Computed values

Calculations on the (110) surface of ScAlN2 (P4/mmm) (17.2 Å film) with PBE0 yield a calculated band gap of 2.9 eV.

With revPBE+D3, we obtain for the (11-20) surface of CdZnSeTe (R3m, No. 160) (6.6 Å thick) (remark: doubtful: it includes the strain energy of another functional's geometry) a surface energy per unit area of 0.5 J m⁻².